First-principles data

| Crystal | Space group | Case | Functional | Root-mean-square displacement of Pd along one axis at 298 K by r2SCAN [Å] |
|---|---|---|---|---|
| PdLaSb | F-43m, cubic | element: Pd | r2SCAN, harmonic | 0.118 |